Crystal, Symmetry, Case, Functional, Remark, Result
MgTi2Ta2N5, #166, -, "r2SCAN, from the optical spectrum", -, free-carrier plasma frequency ω_p 2.49 eV
Cu2ZnNiO4, #91, -, r2SCAN+U, -, volume 9.7 Å³ per atom
W4Re3CN2, P-6m2, -, r2SCAN meta-GGA, -, compression modulus 388 GPa
CoBO3, #167, -, r2SCAN+U+rVV10, -, ρ_calc 5.03 g/cc; ΔE vs. competing phases 29 meV atom⁻¹
NaZnAs, P4/nmm, "donors: 5, acceptors: 5, bias: 0.3", "HSE06 with spin-orbit coupling, on the junction's k-mesh", -, calculated junction material's electronic gap including spin–orbit effects 1.06 eV
TaCu3, P4/mmm, -, DFT (PBEsol), -, ρ_calc 11.86 g/cc; ΔE vs. competing phases 53 meV atom⁻¹; N(E_F) 0.45 per eV per atom
Ca6LaPt3, #186, -, r2SCAN meta-GGA, -, total magnetic moment per atom 0.00 μ_B/atom
Bi2Te, P-3m1, -, r2SCAN+D4, -, total magnetic moment per atom 0.00 μ_B/atom
Y4Mg3In14Sn3N24, P3, -, HSEsol, -, volume 14.8 Å³ per atom
LaNb3O6, #182, nonmagnetic calculation, r2SCAN meta-GGA, -, volume 13.6 Å³ per atom
Li3YMg4, #229, -, r2SCAN meta-GGA, -, volume 24.1 Å³ per atom
Lu3ZrN4, #221, -, G0W0 from r2SCAN, a lower bound, G0W0 hole lifetime at 2 eV 32.9 fs; hot-hole inelastic mean free path λ_h at 2 eV from one-shot GW 14.7 nm